Simulation summary

When a zinc-for-silver substitution (ZnAg) in Ag₂Cu₃Al₈ (Cmmm, no. 65) (1 out of 4) is calculated with r2SCAN+D3(BJ)-ATM, the substitution energy is 0.19 eV. We ran mBEEF on a tellurium-for-antimony substitution (TeSb) in Ca₃InNSb₂ (Immm, no. 71) (1 out of 10) (remark: doubtful: it includes the strain energy of another functional's geometry) and found that its substitution energy is -1.51 eV. When a nickel-for-copper substitution (NiCu) in CuSnSb (F-43m, no. 216) (1 out of 8) is calculated with PET-OMat-S+D3(BJ) (machine-learned potential), the substitution energy is -0.63 eV. When Bi substituting for As (site 1 of 3) in Ca2MnNi3As4 (C222) (1 in 12) is calculated with optPBE-vdW (remark: doubtful: it includes the strain energy of another functional's geometry), the substitution energy is 1.48 eV. We ran r2SCAN+rVV10 on a chlorine-for-oxygen substitution (ClO) (4-fold site) in BaTiAs₂O₈ (P-3, no. 147) (1 out of 24) and found that its substitution energy is 2.16 eV. When a gold-for-copper substitution (AuCu) in Sc₃Cu₃SiGe₂ (P31m, no. 157) (1 out of 9) is calculated with PET-OMAD-S (machine-learned potential), the substitution energy is -0.29 eV. When a tantalum-for-molybdenum substitution (TaMo) in Ti₂WMoTe₈ (Pmm2, no. 25) (1 out of 4) is calculated with LDA (remark: doubtful: it includes the strain energy of another functional's geometry), the substitution energy is -0.23 eV. We ran GGA-PBEsol on Sr substituting for Y (14-fold site) in Y3ZrRh4 (P4/mmm) (1 in 12) and found that its substitution energy is 1.43 eV. We ran PET-OMat-S (machine-learned potential) on Hf substituting for Ta (next to 8 Nb) in Ta4Nb5 (P-3m1) (1 in 16) and found that its substitution energy is 0.27 eV. We ran r²SCAN on Al substituting for Ga (next to 2 As and 2 Sb) in Ga4AsSb3 (P-4m2) (1 in 16) and found that its substitution energy is -0.19 eV. We ran PET-OMat-S+D3(BJ) (machine-learned potential) on a thallium-for-indium substitution (TlIn) (4-fold site) in barium indium oxide (Ima2, no. 46) (1 out of 8) and found that its substitution energy is 1.98 eV. We ran BEEF-vdW on As substituting for Ta (site 2 of 2) in 6R-TaS2 (R3m) (1 in 8) and found that its substitution energy is 3.92 eV. When an indium-for-tin substitution (InSn) (next to 1 Bi and 5 Sb) in Sn₅BiSb₄ (Fmmm, no. 69) (1 out of 15) is calculated with GGA-PBEsol, the substitution energy is 0.03 eV. When a lutetium-for-zirconium substitution (LuZr) (site 1 of 4) in Zr₅Te₆ (P-3m1, no. 164) (1 out of 15) is calculated with PET-OMat-S (machine-learned potential), the substitution energy is -0.22 eV. When a gallium-for-silicon substitution (GaSi) in Cu₇Si (Fm-3m, no. 225) (1 out of 4) is calculated with r2SCAN+SOC (remark: doubtful: it includes the strain energy of another functional's geometry), the substitution energy is -0.11 eV. We ran r²SCAN on a carbon-for-boron substitution (CB) in SrPt₂B (P3₂12, no. 153) (1 out of 9) and found that its substitution energy is 1.53 eV. We ran LDA on an iridium-for-zinc substitution (Ir_Zn) (site 2 of 2) in trizinc divanadate (Cmce, no. 64) (1 out of 6) (remark: doubtful: it includes the strain energy of another functional's geometry) and found that its substitution energy is 3.51 eV. We ran HSE06 on Zn substituting for Mg in Rb2MgMnF6 (P4/mmm) (1 in 4) (remark: not the ground state; doubtful: it includes the strain energy of another functional's geometry) and found that its substitution energy is 3.47 eV. When a lithium-for-tin substitution (LiSn) in Ruddlesden-Popper dibarium stannate (1 out of 5) is calculated with r2SCAN+D3(BJ)-ATM, the substitution energy is 5.89 eV. We ran GGA-PBEsol on a bromine-for-selenium substitution (BrSe) in a sheet of WMoS₃Se (1 out of 6) (remark: doubtful) and found that its substitution energy is 1.29 eV. We ran PET-OMat-S (machine-learned potential) on a molybdenum-for-tantalum substitution (MoTa) (site 1 of 3) in TiTa₃Nb₂C₃ (P3m1, no. 156) (1 out of 12) and found that its substitution energy is 0.55 eV. We ran HSE06 on a sodium-for-rubidium substitution (NaRb) (next to 4 Au and 2 Br) in Rb₃AuBr₂ (I4/mmm, no. 139) (1 out of 15) (remark: doubtful: it includes the strain energy of another functional's geometry) and found that its substitution energy is 0.53 eV. We ran LDA on a strontium-for-potassium substitution (SrK) (site 1 of 2) in K₂TlAsCl₆ (R3, no. 146) (1 out of 6) (remark: doubtful: it includes the strain energy of another functional's geometry) and found that its substitution energy is -0.65 eV. We ran GGA-PBEsol on Pb substituting for Bi in Pt5GaBi (P4/mmm) (1 in 4) and found that its substitution energy is -0.03 eV. When a zinc-for-gallium substitution (ZnGa) (5-fold site) in La₂Cu₄Ga₃Sn (C222, no. 21) (1 out of 9) is calculated with HSE06, the substitution energy is 0.73 eV. When a phosphorus-for-sulfur substitution (PS) in cooperite (platinous sulfide) (doped at 1 in 16, biaxially strained by +1.5% in the (001) plane) is calculated with vdW-DF-C09 (remark: doubtful: it includes the strain energy of another functional's geometry), the substitution energy is 0.84 eV. We ran HSE06 on a tungsten-for-silver substitution (WAg) in orthorhombic AgCNS (Pnnm, no. 58) (1 out of 8) (remark: doubtful: it includes the strain energy of another functional's geometry) and found that its substitution energy is 4.56 eV. We ran mBEEF on C substituting for B (6-fold site) in IrB3 (P63/mmc) (1 in 54) (remark: doubtful: it includes the strain energy of another functional's geometry) and found that its substitution energy is 2.37 eV. We ran PET-OMat-S (machine-learned potential) on Na substituting for V in VIr3 (Pm-3m) (1 in 8) and found that its substitution energy is 3.07 eV. When a mercury-for-thallium substitution (HgTl) in CsTlTe (P3m1, no. 156) (1 out of 9) is calculated with r²SCAN, the substitution energy is 0.65 eV. We ran GGA-PBEsol on a copper-for-platinum substitution (CuPt) (next to 4 Mn and 8 Pt) in YMnPt₆ (P4/mmm, no. 123) (1 out of 24) and found that its substitution energy is 0.27 eV. When Ge substituting for P (site 1 of 2) in Al5P2As2Sb (Cm) (1 in 10) is calculated with r2SCAN+D3(BJ)-ATM, the substitution energy is 2.19 eV.